Simulation summary

amorphous In-Ga-Zn oxide (In:Ga:Zn = 1:1:4), O atom (bonded to 2 In and 2 Zn; 3.09 Å from the defect) at interstitial H (charge -1; as a hydroxyl; nearest metals Zn at 2.3 Å, In at 2.6 Å, Ga at 2.7 Å, In at 2.8 Å and Ga at 2.8 Å)
functional: HSE06 on r²SCAN geometries
remark: such values missed their lab check; a learned potential made the glass; it may ionize in a larger cell; metals trap two of the electrons, and in HSE06 such forms are almost never as stable as charge +1
quadrupole coupling C_Q of ¹⁷O: 2.38 MHz

a free-standing (-111) film of 5 cation layers cut from monoclinic (P21/c) ZrO2, with 1 NH3 taken up on each face per 44 Å² cell
functional: r²SCAN on r²SCAN+rVV10 geometries
remark: not checked against measurements; sensitive to the arrangement of H
magnitude of the difference between its faces' vacuum levels: 0.00 eV

CH3NC(CH3)NCH adsorbed on Cu(111)
functional: rev-vdW-DF2
net Bader charge on the adsorbate: -0.56 e
work function change on adsorption (one adsorbate per 0.9 nm²): -1.52 eV
highest harmonic wavenumber of the adsorbate: 3052 cm-1

rock-salt MgO, interstitial Fe (Fe_i), charge state +2, 4 unpaired electrons
functional: DFT (PBEsol)
distance from Fe to Mg (the 3rd to 4th nearest Mg): 2.39 Å
stretching force constant between Fe and Mg (the 3rd to 4th nearest Mg): 6.7 eV/Å²

hydrogen-terminated Si(001)-2×1 surface with SB steps in the non-rebonded configuration, reaction Si3H8(g) + H* → Si2H5* + SiH4(g) (exchange with a surface group; the molecule's Si atom gives one of its own H atoms to the leaving group, and takes the surface's) at a surface Si atom at a step's edge, surface cell area 4.73 nm²
functional: transition-state theory on HSE06-D3(BJ)//r²SCAN+rVV10
remark: not checked against measurements
log10 of the rate constant of crossing the barrier in s⁻¹ (from the adsorbed state, 800 °C): 4.9
log10 of the rate constant of crossing the barrier in s⁻¹ (from the adsorbed state, 1000 °C): 6.0

surface step H2O* + I* → HI* + OH* on the Al/Co-terminated (110) face of CoAl
functional: RPBE//rev-vdW-DF2
activation barrier from the separately adsorbed reactants: 1.55 eV

amorphous In-Ga-Zn oxide (In:Ga:Zn = 10:1:1), In atom (bonded to 6 O at 2.08 to 2.38 Å), defect-free, quenched sample 4
functional: DFT (r2SCAN)
remark: such values missed their lab check, which had only other elements; a learned potential made the glass; the sign means little, as η is near 1
quadrupole coupling C_Q of ¹¹⁵In: 152 MHz
field-gradient asymmetry η: 0.99

amorphous InGaZnO4, O atom (bonded to 1 In, 1 Ga and 2 Zn; 3.32 Å from the defect) at an O vacancy (charge 0; the missing O was bonded to 3 In and 1 Ga; nearest metals Ga at 1.4 Å, In at 1.9 Å, In at 2.2 Å, In at 2.6 Å and Ga at 3.4 Å)
functional: HSE06 on r²SCAN geometries
remark: such values missed their lab check; a learned potential made the glass
quadrupole coupling C_Q of ¹⁷O: -3.00 MHz

wurtzite AlN (P63mc), Er substitutional on Al (ErAl), defect charge q = 0, orientation-averaged
functional: PBEsol (partly with r²SCAN force constants) + T-matrix and Boltzmann transport
remark: the same calculation in r2SCAN missed its lab check
lattice thermal conductivity at 300 K (1e17 defects/cm³): 309 W/(m K)
lattice thermal conductivity at 300 K (1e18 defects/cm³): 288 W/(m K)
lattice thermal conductivity at 300 K (1e19 defects/cm³): 224 W/(m K)
lattice thermal conductivity at 300 K (1e20 defects/cm³): 106 W/(m K)
lattice thermal conductivity at 300 K (1e21 defects/cm³): 27.6 W/(m K)

gaseous MoOCl(OtBu)⁻, doublet, anion of: (tert-butoxo)chlorooxomolybdenum
functional: B2GP-PLYP-D3(BJ)//ωB97X-D3(BJ)
electronic energy of the quartet relative to the doublet: 0.39 eV

amorphous In-Zn-O with In:Zn = 1:3, Zn atom (bonded to 4 O; 2.79 Å from the defect) at interstitial H (charge -1; as H on metal; nearest metals Zn at 1.7 Å, Zn at 1.7 Å, In at 2.6 Å, Zn at 2.8 Å and Zn at 3.0 Å)
functional: LAK on r²SCAN geometries
remark: such values missed their lab check; a learned potential made the glass; usually not the lowest form at this charge; includes a lasting rearrangement of the glass
quadrupole coupling C_Q of ⁶⁷Zn: -16.0 MHz

amorphous In-Zn oxide (In:Zn = 1:1), In atom (bonded to 6 O; to 5 O without the defect; 2.64 Å from the defect) at interstitial H (charge -1; as a hydroxyl; nearest metals Zn at 2.5 Å, Zn at 2.5 Å, Zn at 2.6 Å, In at 2.6 Å and In at 2.6 Å)
functional: DFT (r2SCAN)
remark: not checked against measurements; a learned potential made the glass; metals trap two of the electrons, and in HSE06 such forms are almost never as stable as charge +1; without the cell's charged background, about 0.2 eV higher per unit of positive charge; with the core hole its sign may differ
initial-state In 1s binding-energy shift (relative to its element's mean in the defect-free film): -0.32 eV
initial-state In 1s binding-energy shift (relative to the same atom without the defect): -0.36 eV

hydrolytic cleavage of the gallium–arsenic bond of the GaAs model compound Ga(OH)2(H2O)-AsH2 by H2O in an aqueous medium, no further explicit waters, etchant at 1 mol/L, hydrolysis
functional: PBE0-D3(BJ)/SMD//B3LYP-D4
remark: this method missed its lab check; includes the metal's uptake of water; the metal may hold too few waters
Gibbs energy of the reactant complex relative to the separated reactants (25 °C): 2.6 kJ/mol
Gibbs energy of the first transition state relative to the separated reactants (2 H transfers, 25 °C): 81.9 kJ/mol
Gibbs energy of the intermediate relative to the separated reactants (with the bond whole and no new group other than water on the metal, 25 °C): 24.2 kJ/mol
Gibbs energy of the product complex relative to the separated reactants (25 °C): 23.2 kJ/mol

aqueous cleavage of the Si-O bond of Si(CH3)3-OSi(OH)3 (a cluster model of a silylated oxide or low-k film) by H2SO4, explicit solvation by 3 extra waters, 1 molar etchant in preassociated form, direct channel, not via an adduct
functional: ωB97M-V/C-PCM//B3LYP-D4
remark: this method missed its lab check
Gibbs energy of the reactant complex relative to the separated reactants (25 °C): 15.0 kJ/mol
Gibbs energy of the transition state relative to the separated reactants (Si-O forms, Si-O breaks and 2 H transfers, 25 °C): 93.3 kJ/mol
Gibbs energy of the product complex relative to the separated reactants (25 °C): 21.6 kJ/mol

amorphous In-Ga-O with In:Ga = 3:1, In atom (bonded to 5 O; 3.76 Å from the defect) at an O vacancy (charge 0; the missing O was bonded to 4 In; nearest metals In at 1.9 Å, In at 2.1 Å, In at 2.3 Å, In at 3.0 Å and Ga at 3.2 Å)
functional: HSE06 on r²SCAN geometries
remark: such values missed their lab check, which had only other elements; a learned potential made the glass; it may ionize in a larger cell
quadrupole coupling C_Q of ¹¹⁵In: 263 MHz

HfZrO4 (P21), Cu on Hf's site, an ordered alloy
functional: r²SCAN with HSE06 band edges
remark: a further charge may be stable; the carriers may be the host's own; a charge may not be stable; this method missed its lab check
highest stable charge: 3 e